Computed values

Calculations on the aqueous cleavage of the Si-O bond of Si(CH2SiH3)(OH)2-OSiH3 (a cluster model of a low-k film or a silane's monolayer) by F⁻ (associative attack at 1 molar etchant, with 3 more water molecules included explicitly) with ωB97M-V/C-PCM//B3LYP-D4 (remark: this method missed its lab check) yield a Gibbs free energy barrier at 25 °C (largest rise from the reactants or any preceding minimum) of 62.4 kJ mol⁻¹ and a lg(k/s⁻¹) per bond from Eyring theory at 25 °C and c(etchant) = 1 mol/L of 1.9.
With ωB97M-V/C-PCM//B3LYP-D4, we obtain for the attack of H$_2$SO$_4$(aq) that breaks the Si–N bond of Si(NHSiH$_3$)$_2$F-NHSiH$_3$ (a cluster representing silicon nitride) (associative alternative to the most favorable pathway found, 1 M etchant as a preformed complex, 3 added explicit waters) (remark: this method missed its lab check; ωB97M-V's Si-N barriers are far below those from measured etch rates) a Gibbs free energy barrier at 25 °C (largest rise from the reactants or any preceding minimum) of 42.4 kJ mol⁻¹.
With ωB97M-V/SMD//B3LYP-D4, we obtain for Ge–Te bond cleavage in GeH$_2$(OH)-TeGeH$_3$ (a cluster model of GeTe) by OH⁻ in aqueous solution (3 additional explicit water molecules, 1 M etchant, associative pathway, not the lowest path found) (remark: this method missed its lab check) a Gibbs free energy barrier at 25 °C (largest rise from the reactants or any preceding minimum) of 48.0 kJ mol⁻¹.
Calculations on Si-N bond breaking by H2O (NH$_3$-assisted, aqueous, Si3N4 cluster model SiF$_3$-N(SiH$_3$)$_2$) (3 additional explicit water molecules, 1 M etchant, associative pathway, not the lowest path found) with ωB97M-V/C-PCM//B3LYP-D4 (remark: this method missed its lab check; ωB97M-V's Si-N barriers are far below those from measured etch rates) yield a Gibbs free energy barrier at 25 °C (largest rise from the reactants or any preceding minimum) of 56.2 kJ mol⁻¹.
With LC-ωPBE-D3(BJ)/SMD//B3LYP-D4, we obtain for the aqueous cleavage of the Ge-H bond of Ge(GeH3)F2-H (a cluster model of germanium) by HF2⁻ (3 further explicit waters, etchant at 1 mol/L, an alternative to the lowest path found, associative path) (remark: this method missed its lab check; rough, as a constrained structure stands in for a saddle; ωB97M-V's barriers for Ge and SiGe are far above those from measured etch rates) a Gibbs free energy barrier at 25 °C (largest rise from the reactants or any preceding minimum) of 128.0 kJ mol⁻¹.
Calculations on the aqueous cleavage of the Si-O bond of Si((CH2)3NH2)(OH)2-OSiH3 (a cluster model of a low-k film or a silane's monolayer) by HF with H3O⁺ (associative alternative to the most favorable pathway found, 1 M etchant as a preformed complex, 3 added explicit waters) with ωB97M-V/SMD//B3LYP-D4 (remark: this method missed its lab check) yield a Gibbs free energy barrier at 25 °C (largest rise from the reactants or any preceding minimum) of 55.5 kJ mol⁻¹.
With r2SCAN-D4/SMD//B3LYP-D4, we obtain for the aqueous cleavage of the Sc-N bond of Sc(OH)2(H2O)-NHSc(OH)2(H2O) (a cluster model of ScN) by H2O2 (keeping its O-O bond) (3 further explicit waters, etchant at 1 mol/L, an alternative to the lowest path found, a path on which the metal first binds the new group) (remark: this method missed its lab check; the metal has fewer neighbors than in many solids, so may react far more easily than its film; the metal may hold too few waters; ωB97M-V's barriers on metals are below measured ones; forms with a further bridge, which can be much lower, were left out) a Gibbs free energy barrier at 25 °C (largest rise from the reactants or any preceding minimum) of 47.2 kJ mol⁻¹.
Calculations on the aqueous cleavage of the Si-N bond of Si(NHSiH3)2(NH2)-NH2 (a cluster model of silicon nitride) by HF (3 further explicit waters, etchant at 1 mol/L, associative path) with PBE0-D3(BJ)/SMD//B3LYP-D4 (remark: this method missed its lab check; ωB97M-V's Si-N barriers are far below those from measured etch rates) yield a Gibbs free energy barrier at 25 °C (largest rise from the reactants or any preceding minimum) of 25.9 kJ mol⁻¹ and a lg(k/s⁻¹) per bond from Eyring theory at 25 °C and c(etchant) = 1 mol/L of 8.3.
Calculations on the aqueous oxidation of the Si-H bond of Si(GeH3)2(OH)-H (a cluster model of SiGe) by H2O2 (3 further explicit waters, etchant at 1 mol/L, an alternative to the lowest path found, multistep oxidation) with PBE0-D3(BJ)/SMD//B3LYP-D4 (remark: this method missed its lab check) yield a Gibbs free energy barrier at 25 °C (largest rise from the reactants or any preceding minimum) of 110.0 kJ mol⁻¹.
Calculations on the solution-phase oxidation by HO$_2$⁻ of the Si–Ge linkage in Si(GeH$_3$)F$_2$–GeH$_3$ (a cluster mimicking SiGe, with water as solvent) (3 more waters included explicitly, 1 mol dm⁻³ etchant, oxidation proceeds stepwise) with ωB97M-V/C-PCM//B3LYP-D4 (remark: this method missed its lab check; another path, with a much lower barrier, may be taken instead; ωB97M-V's barriers for Ge and SiGe are far above those from measured etch rates) yield a Gibbs free energy barrier at 25 °C (largest rise from the reactants or any preceding minimum) of 32.3 kJ mol⁻¹ and a lg(k/s⁻¹) per bond from Eyring theory at 25 °C and c(etchant) = 1 mol/L of 7.1.
With ωB97M-V/SMD//B3LYP-D4, we obtain for the aqueous cleavage of the Si-N bond of Si(NHSiH3)(NH2)2-NH2 (a cluster model of silicon nitride) by HF with H3O⁺ (3 further explicit waters, etchant at 1 mol/L, its parts already together, an alternative to the lowest path found, associative path) (remark: this method missed its lab check; ωB97M-V's Si-N barriers are far below those from measured etch rates) a Gibbs free energy barrier at 25 °C (largest rise from the reactants or any preceding minimum) of 31.0 kJ mol⁻¹.
With LC-ωPBE-D3(BJ)/SMD//B3LYP-D4, we obtain for the rupture of the Si–O bond of SiH$_2$(SiH$_3$)-OH, a molecular model of silicon, by HF in aqueous medium (associative attack at 1 molar etchant, with 3 more water molecules included explicitly) (remark: this method missed its lab check) a Gibbs free energy barrier at 25 °C (largest rise from the reactants or any preceding minimum) of 56.9 kJ mol⁻¹ and a lg(k/s⁻¹) per bond from Eyring theory at 25 °C and c(etchant) = 1 mol/L of 2.8.
With ωB97M-V/C-PCM//B3LYP-D4, we obtain for aqueous-phase B–F bond scission of [B(OH)$_2$F-F]⁻ by OH⁻ (3 more waters included explicitly, 1 mol dm⁻³ etchant, proceeds dissociatively) (remark: this method missed its lab check; continuum solvation is poor at so high a charge) a Gibbs free energy barrier at 25 °C (largest rise from the reactants or any preceding minimum) of 72.8 kJ mol⁻¹ and a lg(k/s⁻¹) per bond from Eyring theory at 25 °C and c(etchant) = 1 mol/L of 0.0.
Calculations on the breaking of the silicon-silicon bond in SiH$_2$(OH)-Si(OH)$_3$ (a molecular model of silicon) by liquid water (3 additional explicit water molecules, pure water, associative pathway, not the lowest one found) with LC-ωPBE-D3(BJ)/SMD//B3LYP-D4 (remark: this method missed its lab check) yield a Gibbs free energy barrier at 25 °C (largest rise from the reactants or any preceding minimum) of 134.4 kJ mol⁻¹.
With ωB97M-V/SMD//B3LYP-D4, we obtain for the Sn–O bond-breaking reaction of the SnO$_2$ model cluster Sn(OH)$_3$-OSn(OH)$_3$ with AcOH in water (3 additional explicit water molecules, 1 M etchant, alternative to the lowest pathway found, incoming group binds to the metal first) (remark: this method missed its lab check; the metal has fewer neighbors than in many solids, so may react far more easily than its film; the metal may hold too few waters; ωB97M-V's barriers on metals are below measured ones; forms with a further bridge, which can be much lower, were left out) a Gibbs free energy barrier at 25 °C (largest rise from the reactants or any preceding minimum) of 52.3 kJ mol⁻¹.
With PBE0-D3(BJ)/SMD//B3LYP-D4, we obtain for In–O bond cleavage in In(OH)F(H$_2$O)-OIn(OH)$_2$(H$_2$O) (a cluster model of In$_2$O$_3$) by HF$_2$⁻ in aqueous solution (3 added explicit waters, c(etchant) = 1 mol/L, via initial addition of the new group to the metal) (remark: this method missed its lab check; rough, as its top isn't a saddle; the metal has fewer neighbors than in many solids, so may react far more easily than its film; the metal may hold too few waters; ωB97M-V's barriers on metals are below measured ones; forms with a further bridge, which can be much lower, were left out) a Gibbs free energy barrier at 25 °C (largest rise from the reactants or any preceding minimum) of 42.9 kJ mol⁻¹ and a lg(k/s⁻¹) per bond from Eyring theory at 25 °C and c(etchant) = 1 mol/L of 5.3.
With ωB97M-V/SMD//B3LYP-D4, we obtain for the aqueous cleavage of the Si-O bond of Si(OSiH3)2(CH3)-OSiH3 (a cluster model of a low-k organosilicate) by HF with H3O⁺ (3 further explicit waters, etchant at 1 mol/L, its parts already together, direct path with no adduct) (remark: this method missed its lab check) a Gibbs free energy barrier at 25 °C (largest rise from the reactants or any preceding minimum) of 82.6 kJ mol⁻¹ and a log10 of the reaction rate per bond in 1/s from the Eyring equation at 25 °C with the preassociated etchant complex at 1 M of -1.7.
Calculations on the breaking of the silicon–oxygen bond of Si(OH)F$_2$-OSiH$_3$, a cluster mimicking SiO$_2$, by the F⁻ anion with the NH$_4$⁺ cation in water (associative route in 1 M pre-associated etchant with 3 extra explicit solvent waters) with r2SCAN-D4/SMD//B3LYP-D4 (remark: this method missed its lab check) yield a Gibbs free energy barrier at 25 °C (largest rise from the reactants or any preceding minimum) of 45.3 kJ mol⁻¹ and a log10 of the reaction rate per bond in 1/s from the Eyring equation at 25 °C with the preassociated etchant complex at 1 M of 4.9.
Calculations on the wet-etch step in which aqueous OH⁻ breaks the Ge-Si bond of Ge(OSiH$_3$)$_2$(SiH$_3$)-SiH$_3$ (cluster model for SiGe with native oxide on top) (3 additional explicit water molecules, 1 M etchant, associative pathway, not the lowest path found) with r2SCAN-D4/SMD//B3LYP-D4 (remark: this method missed its lab check; ωB97M-V's barriers for Ge and SiGe are far above those from measured etch rates) yield a Gibbs free energy barrier at 25 °C (largest rise from the reactants or any preceding minimum) of 68.4 kJ mol⁻¹.
Calculations on the aqueous cleavage of the Si-C bond of Si(OSiH3)3-CH3 (a cluster model of a low-k organosilicate) by HF2⁻ (3 further explicit waters, etchant at 1 mol/L, associative path) with PBE0-D3(BJ)/SMD//B3LYP-D4 (remark: this method missed its lab check) yield a Gibbs free energy barrier at 25 °C (largest rise from the reactants or any preceding minimum) of 167.3 kJ mol⁻¹ and a lg(k/s⁻¹) per bond from Eyring theory at 25 °C and c(etchant) = 1 mol/L of -16.5.
Calculations on F⁻-induced Si–Si bond scission in the silicon model cluster Si(SiH$_3$)$_2$(OH)–SiH$_3$ in water (6 additional explicit water molecules, 1 M etchant, associative pathway, not the lowest path found) with ωB97M-V/C-PCM//B3LYP-D4 (remark: this method missed its lab check) yield a Gibbs free energy barrier at 25 °C (largest rise from the reactants or any preceding minimum) of 63.2 kJ mol⁻¹.
Calculations on the aqueous cleavage of the Si-Br bond of Si(SiH3)3-Br (a cluster model of silicon after a halogen's etch) by HF (3 further explicit waters, etchant at 1 mol/L, associative path) with LC-ωPBE-D3(BJ)/SMD//B3LYP-D4 (remark: this method missed its lab check; rough, as its top isn't a saddle) yield a Gibbs free energy barrier at 25 °C (largest rise from the reactants or any preceding minimum) of 46.5 kJ mol⁻¹ and a lg(k/s⁻¹) per bond from Eyring theory at 25 °C and c(etchant) = 1 mol/L of 4.6.
Calculations on HF$_2$⁻-induced Si–Si cleavage of Si(SiH$_3$)$_2$(OH)-SiH$_3$ in water (cluster model for Si) (associative attack at 1 molar etchant, with 3 more water molecules included explicitly) with DLPNO-CCSD(T)/CBS//B3LYP-D4 plus ωB97M-V/SMD solvation (remark: this method missed its lab check; rough, as its top isn't a saddle) yield a Gibbs free energy barrier at 25 °C (largest rise from the reactants or any preceding minimum) of 85.2 kJ mol⁻¹ and a lg(k/s⁻¹) per bond from Eyring theory at 25 °C and c(etchant) = 1 mol/L of -2.1.
Calculations on the aqueous cleavage of the Si-F bond of Si(OSiH3)(OH)2-F (a cluster model of fluorinated SiO2) by acid hydrolysis with H3O⁺ (3 further explicit waters, etchant at 1 mol/L, an alternative to the lowest path found, associative path) with LC-ωPBE-D3(BJ)/SMD//B3LYP-D4 (remark: this method missed its lab check; probably too high, as the hydronium must stay beside the bond) yield a Gibbs free energy barrier at 25 °C (largest rise from the reactants or any preceding minimum) of 104.1 kJ mol⁻¹.